Calculated properties

formula & case & functional & remark & result \\
\hline
aqueous cleavage of the Si-N bond of Si(OSi(OH)3)(OH)2-NHSiH3 (a cluster model of nitride with silica on it) by HF2⁻ with NH4⁺ & 3 further explicit waters, etchant at 1 mol/L, its parts already together, associative path & r²SCAN-D4/SMD//B3LYP-D4 & this method missed its lab check; the change with temperature is unreliable; ωB97M-V's Si-N barriers are far below those from measured etch rates & log10 of the Eyring rate per bond in s⁻¹ (80 °C, 1 mol/L of preassociated etchant) 6.3 \\
aqueous cleavage of the Al-O bond of [Al(OH)3-OSi(OH)3]⁻ (a cluster model of a silicate of Al) by water & 3 further explicit waters, in pure water, hydrolysis & PBE0-D3(BJ)/SMD//B3LYP-D4 & this method missed its lab check; the change with temperature is unreliable; the metal has fewer neighbors than in many solids, so may react far more easily than its film; the metal may hold too few waters; ωB97M-V's barriers on metals are below measured ones; forms with a further bridge, which can be much lower, were left out & log10 of the Eyring rate per bond in s⁻¹ (80 °C, in pure water) 2.9; log10 of the Eyring rate per bond in s⁻¹ (160 °C, in pure water) 3.0 \\
Si-C bond breaking in SiF3-CH=CH2 by OH⁻ in aqueous solution, modelling a low-k film as deposited or plasma-exposed & 3 further explicit waters, etchant at 1 mol/L, associative path & ωB97M-V/C-PCM//B3LYP-D4 & this method missed its lab check; the change with temperature is unreliable & log10 of the Eyring rate per bond in s⁻¹ (80 °C, 1 mol/L of etchant) -5.7 \\
Si-N bond-breaking reaction in wet etching of silicon nitride by aqueous F⁻ (cluster model SiF3-N(SiH3)2) & 1 further explicit water, etchant at 1 mol/L, associative path & LC-ωPBE-D3(BJ)/SMD//B3LYP-D4 & this method missed its lab check; the change with temperature is unreliable; with so few waters the barrier may be far off; ωB97M-V's Si-N barriers are far below those from measured etch rates & log10 of the Eyring rate per bond in s⁻¹ (80 °C, 1 mol/L of etchant) 2.2 \\
Si(OH)3-F + H3O⁺(aq) (acid hydrolysis, Si–F cleavage) & 2 further explicit waters, etchant at 1 mol/L, associative path & PBE0-D3(BJ)/SMD//B3LYP-D4 & this method missed its lab check; the change with temperature is unreliable; probably too high, as the hydronium must stay beside the bond & log10 of the Eyring rate per bond in s⁻¹ (80 °C, 1 mol/L of etchant) -1.5; log10 of the Eyring rate per bond in s⁻¹ (160 °C, 1 mol/L of etchant) -0.3 \\
aqueous-phase Ge-O bond scission by HF in the SiGe oxide model cluster Ge(OH)3-OSiH3 & 2 further explicit waters, etchant at 1 mol/L, associative path & r²SCAN-D4/SMD//B3LYP-D4 & this method missed its lab check; the change with temperature is unreliable & log10 of the Eyring rate per bond in s⁻¹ (80 °C, 1 mol/L of etchant) 7.6 \\
cleavage of Ge–O in Ge(GeH3)2(OH)–OGeH3 by H3PO4 (aq.), native Ge oxide cluster model & 3 further explicit waters, etchant at 1 mol/L, associative path & r²SCAN-D4/SMD//B3LYP-D4 & this method missed its lab check; the change with temperature is unreliable & log10 of the Eyring rate per bond in s⁻¹ (80 °C, 1 mol/L of etchant) 5.5; log10 of the Eyring rate per bond in s⁻¹ (160 °C, 1 mol/L of etchant) 4.9 \\
H2O2/HCl oxidation of the Ge-Ge bond in GeH(GeH3)(OH)-GeH3, a cluster model of germanium, in water & 3 further explicit waters, etchant at 1 mol/L, its parts already together, multistep oxidation & ωB97M-V/C-PCM//B3LYP-D4 & this method missed its lab check; the change with temperature is unreliable; ωB97M-V's barriers for Ge and SiGe are far above those from measured etch rates & log10 of the Eyring rate per bond in s⁻¹ (80 °C, 1 mol/L of preassociated etchant) -5.0 \\
aqueous In(OH)2(H2O)-NH2 + HBr reaction (In–N cleavage, InN cluster model) & 3 further explicit waters, etchant at 1 mol/L, its parts already together, a path on which the metal first binds the new group & PBE0-D3(BJ)/SMD//B3LYP-D4 & this method missed its lab check; the change with temperature is unreliable; the metal has fewer neighbors than in many solids, so may react far more easily than its film; the metal may hold too few waters; ωB97M-V's barriers on metals are below measured ones & log10 of the Eyring rate per bond in s⁻¹ (80 °C, 1 mol/L of preassociated etchant) 6.1 \\
aqueous cleavage of the Si-O bond of Si(OH)3-OAl(OH)3⁻ (a cluster model of a silicate of Al) by acid hydrolysis with H3O⁺ & 3 further explicit waters, etchant at 1 mol/L, associative path & LC-ωPBE-D3(BJ)/SMD//B3LYP-D4 & this method missed its lab check; the change with temperature is unreliable; the metal has fewer neighbors than in many solids, so may react far more easily than its film; the metal may hold too few waters; forms with a further bridge, which can be much lower, were left out & log10 of the Eyring rate per bond in s⁻¹ (80 °C, 1 mol/L of etchant) 0.6 \\
silicon nitride wet-etch step in which water, aided by H2SO4, cleaves the Si-N bond of the model cluster SiF3-NHSiH3 in aqueous solution & 3 further explicit waters, etchant at 1 mol/L, its parts already together, associative path & r²SCAN-D4/SMD//B3LYP-D4 & this method missed its lab check; the change with temperature is unreliable; rough, as its top isn't a saddle; ωB97M-V's Si-N barriers are far below those from measured etch rates & log10 of the Eyring rate per bond in s⁻¹ (80 °C, 1 mol/L of preassociated etchant) 6.5; log10 of the Eyring rate per bond in s⁻¹ (160 °C, 1 mol/L of preassociated etchant) 5.9 \\
aqueous Cd(OH)(H2O)2-SH + HCl reaction (Cd–S cleavage, CdS cluster model) & 3 further explicit waters, etchant at 1 mol/L, its parts already together, a path on which the metal first binds the new group & r²SCAN-D4/SMD//B3LYP-D4 & this method missed its lab check; the change with temperature is unreliable; the metal has fewer neighbors than in many solids, so may react far more easily than its film; the metal may hold too few waters; ωB97M-V's barriers on metals are below measured ones & log10 of the Eyring rate per bond in s⁻¹ (80 °C, 1 mol/L of preassociated etchant) 4.2 \\
Si–N bond cleavage in the silicon nitride cluster model Si(NH2)F2-NHSiH3 by F⁻ with NH4⁺ in aqueous solution & 3 further explicit waters, etchant at 1 mol/L, its parts already together, associative path & LC-ωPBE-D3(BJ)/SMD//B3LYP-D4 & this method missed its lab check; the change with temperature is unreliable; probably overstates the barrier, as another protonated group would leave first; ωB97M-V's Si-N barriers are far below those from measured etch rates & log10 of the Eyring rate per bond in s⁻¹ (80 °C, 1 mol/L of preassociated etchant) 7.0 \\
breaking of the Si-O bond in a cluster model of SiO2, Si(OH)2F-OSi(OH)3, on reaction with F⁻ in the aqueous phase & 6 further explicit waters, etchant at 1 mol/L, associative path & PBE0-D3(BJ)/SMD//B3LYP-D4 & this method missed its lab check; the change with temperature is unreliable & log10 of the Eyring rate per bond in s⁻¹ (80 °C, 1 mol/L of etchant) 3.4 \\
aqueous acid attack by H3O⁺ on cluster-modeled GeO2 (Ge(OH)3-OGe(OH)3) with hydrolytic Ge-O bond rupture & 1 further explicit water, etchant at 1 mol/L, associative path & PBE0-D3(BJ)/SMD//B3LYP-D4 & this method missed its lab check; the change with temperature is unreliable; with so few waters the barrier may be far off & log10 of the Eyring rate per bond in s⁻¹ (80 °C, 1 mol/L of etchant) 3.8; log10 of the Eyring rate per bond in s⁻¹ (160 °C, 1 mol/L of etchant) 3.9 \\
aqueous Zr–N bond cleavage by H2O in ZrF3-NH2 (oxidized Zr nitride surface cluster) & 3 further explicit waters, in pure water, hydrolysis & ωB97M-V/C-PCM//B3LYP-D4 & this method missed its lab check; the change with temperature is unreliable; the metal has fewer neighbors than in many solids, so may react far more easily than its film; the metal may hold too few waters; ωB97M-V's barriers on metals are below measured ones & log10 of the Eyring rate per bond in s⁻¹ (80 °C, in pure water) 5.4; log10 of the Eyring rate per bond in s⁻¹ (160 °C, in pure water) 6.7 \\
cleavage of Si(OH)3-SiH2BH3⁻ at its Si-Si bond by HF2⁻ in water, as a cluster model for boron-doped silicon & 3 further explicit waters, etchant at 1 mol/L, associative path & r²SCAN-D4/SMD//B3LYP-D4 & this method missed its lab check; the change with temperature is unreliable; continuum solvation is poor at so high a charge & log10 of the Eyring rate per bond in s⁻¹ (80 °C, 1 mol/L of etchant) -5.8 \\
oxidation by H2O2 in water of the Si-C bond of SiF3-CH2SiH3, a molecular model of SiC or SiCO & 3 further explicit waters, etchant at 1 mol/L, multistep oxidation & LC-ωPBE-D3(BJ)/SMD//B3LYP-D4 & this method missed its lab check; the change with temperature is unreliable & log10 of the Eyring rate per bond in s⁻¹ (80 °C, 1 mol/L of etchant) -11.5 \\
oxidation of the Ge–Si bond in SiGe (modeled as a GeH(SiH3)(OH)-SiH3 cluster) by H2O2 together with F⁻ in aqueous solution & 3 further explicit waters, etchant at 1 mol/L, its parts already together, multistep oxidation & LC-ωPBE-D3(BJ)/SMD//B3LYP-D4 & this method missed its lab check; the change with temperature is unreliable; ωB97M-V's barriers for Ge and SiGe are far above those from measured etch rates & log10 of the Eyring rate per bond in s⁻¹ (80 °C, 1 mol/L of preassociated etchant) -6.6 \\
water-induced Si–Ge bond scission in aqueous Si(GeH3)(OH)2-GeH3 (a molecular model of SiGe) & 2 further explicit waters, in pure water, associative path & ωB97M-V/C-PCM//B3LYP-D4 & this method missed its lab check; the change with temperature is unreliable; ωB97M-V's barriers for Ge and SiGe are far above those from measured etch rates & log10 of the Eyring rate per bond in s⁻¹ (80 °C, in pure water) -0.9; log10 of the Eyring rate per bond in s⁻¹ (160 °C, in pure water) 0.2 \\
the aqueous oxidation of the Si-Ge bond of SiH2(GeH3)-GeH3 (a cluster model of SiGe) by HO2⁻ & 6 further explicit waters, etchant at 1 mol/L, multistep oxidation & LC-ωPBE-D3(BJ)/SMD//B3LYP-D4 & this method missed its lab check; the change with temperature is unreliable; ωB97M-V's barriers for Ge and SiGe are far above those from measured etch rates & log10 of the Eyring rate per bond in s⁻¹ (80 °C, 1 mol/L of etchant) -1.4 \\
cleavage of the Ga–O bond in the Ga(OH)2(H2O)–OZn(OH)(H2O)2 cluster (a model of In, Ga, Zn or Sn oxide, e.g. IGZO or ITO) by aqueous HF & 3 further explicit waters, etchant at 1 mol/L, a path on which the metal first binds the new group & PBE0-D3(BJ)/SMD//B3LYP-D4 & this method missed its lab check; the change with temperature is unreliable; the metal has fewer neighbors than in many solids, so may react far more easily than its film; the metal may hold too few waters; ωB97M-V's barriers on metals are below measured ones; forms with a further bridge, which can be much lower, were left out & log10 of the Eyring rate per bond in s⁻¹ (80 °C, 1 mol/L of etchant) 7.0 \\
Ge–Ge bond-breaking reaction of NH4⁺/HF2⁻ with Ge(GeH3)2(OH)-GeH3, a cluster model for germanium, in water & 3 further explicit waters, etchant at 1 mol/L, its parts already together, direct path with no adduct & ωB97M-V/C-PCM//B3LYP-D4 & this method missed its lab check; the change with temperature is unreliable; ωB97M-V's barriers for Ge and SiGe are far above those from measured etch rates & log10 of the Eyring rate per bond in s⁻¹ (80 °C, 1 mol/L of preassociated etchant) -9.5 \\
aqueous acid attack by H3O⁺ on cluster-modeled AlAs (Al(OH)2(H2O)-AsH2) with hydrolytic Al-As bond rupture & 3 further explicit waters, etchant at 1 mol/L, hydrolysis & ωB97M-V/C-PCM//B3LYP-D4 & this method missed its lab check; the change with temperature is unreliable; the metal has fewer neighbors than in many solids, so may react far more easily than its film; the metal may hold too few waters; ωB97M-V's barriers on metals are below measured ones & log10 of the Eyring rate per bond in s⁻¹ (80 °C, 1 mol/L of etchant) 5.2; log10 of the Eyring rate per bond in s⁻¹ (160 °C, 1 mol/L of etchant) 5.2 \\
aqueous acid attack by H3O⁺ on cluster-modeled InSb (In(OH)2(H2O)-SbH2) with hydrolytic In-Sb bond rupture & 3 further explicit waters, etchant at 1 mol/L, hydrolysis & PBE0-D3(BJ)/SMD//B3LYP-D4 & this method missed its lab check; the change with temperature is unreliable; the metal has fewer neighbors than in many solids, so may react far more easily than its film; the metal may hold too few waters; ωB97M-V's barriers on metals are below measured ones & log10 of the Eyring rate per bond in s⁻¹ (160 °C, 1 mol/L of etchant) -2.4 \\
acid hydrolysis of the Si–N bond of SiF2-NH in the SiF2NH(SiH2NH) ring (silicon nitride cluster model) with H3O⁺ in aqueous solution & 3 further explicit waters, etchant at 1 mol/L, direct path with no adduct & r²SCAN-D4/SMD//B3LYP-D4 & this method missed its lab check; the change with temperature is unreliable; rough, as its top isn't a saddle; ωB97M-V's Si-N barriers are far below those from measured etch rates & log10 of the Eyring rate per bond in s⁻¹ (80 °C, 1 mol/L of etchant) 5.4; log10 of the Eyring rate per bond in s⁻¹ (160 °C, 1 mol/L of etchant) 5.3 \\
aq. HO2⁻ oxidation of Si(GeH3)(OH)2-GeH3 (Si-Ge bond, cluster model for SiGe) & no further explicit waters, etchant at 1 mol/L, multistep oxidation & LC-ωPBE-D3(BJ)/SMD//B3LYP-D4 & this method missed its lab check; the change with temperature is unreliable; with so few waters the barrier may be far off; ωB97M-V's barriers for Ge and SiGe are far above those from measured etch rates & log10 of the Eyring rate per bond in s⁻¹ (80 °C, 1 mol/L of etchant) 7.5 \\
the aqueous cleavage of the W-O bond of WO2(OH)-OWO2OH (a cluster model of WO3) by H3PO4 & 6 further explicit waters, etchant at 1 mol/L, a path on which the metal first binds the new group & ωB97M-V/C-PCM//B3LYP-D4 & this method missed its lab check; the change with temperature is unreliable; the vibrations don't confirm a saddle; the metal has fewer neighbors than in many solids, so may react far more easily than its film; the metal may hold too few waters; ωB97M-V's barriers on metals are below measured ones; forms with a further bridge, which can be much lower, were left out & log10 of the Eyring rate per bond in s⁻¹ (80 °C, 1 mol/L of etchant) 3.1; log10 of the Eyring rate per bond in s⁻¹ (160 °C, 1 mol/L of etchant) 4.8 \\
aqueous Zn(OH)(H2O)2-SeH + HF reaction (Zn–Se cleavage, ZnSe cluster model) & 3 further explicit waters, etchant at 1 mol/L, a path on which the metal first binds the new group & PBE0-D3(BJ)/SMD//B3LYP-D4 & this method missed its lab check; the change with temperature is unreliable; the metal has fewer neighbors than in many solids, so may react far more easily than its film; the metal may hold too few waters; ωB97M-V's barriers on metals are below measured ones & log10 of the Eyring rate per bond in s⁻¹ (80 °C, 1 mol/L of etchant) 4.0 \\
aqueous cleavage of the Ge-Ge bond of Ge(OGeH3)(GeH3)2-GeH3 (a cluster model of germanium under its native oxide) by F⁻ & 3 further explicit waters, etchant at 1 mol/L, direct path with no adduct & r²SCAN-D4/SMD//B3LYP-D4 & this method missed its lab check; the change with temperature is unreliable; ωB97M-V's barriers for Ge and SiGe are far above those from measured etch rates & log10 of the Eyring rate per bond in s⁻¹ (80 °C, 1 mol/L of etchant) -6.9 \\
aqueous reaction between the NH2O⁻ anion and SiF3-H that breaks the Si–H bond & 3 further explicit waters, etchant at 1 mol/L, associative path & DLPNO-CCSD(T)/CBS//B3LYP-D4 plus ωB97M-V/SMD solvation & this method missed its lab check; the change with temperature is unreliable & log10 of the Eyring rate per bond in s⁻¹ (80 °C, 1 mol/L of etchant) 4.2 \\
silicon nitride wet-etch step in which water, aided by NH3, cleaves the Si-N bond of the model cluster Si(NH2)(OH)2-NH2 in aqueous solution & 3 further explicit waters, etchant at 1 mol/L, associative path & PBE0-D3(BJ)/SMD//B3LYP-D4 & this method missed its lab check; the change with temperature is unreliable; ωB97M-V's Si-N barriers are far below those from measured etch rates & log10 of the Eyring rate per bond in s⁻¹ (80 °C, 1 mol/L of etchant) 4.0 \\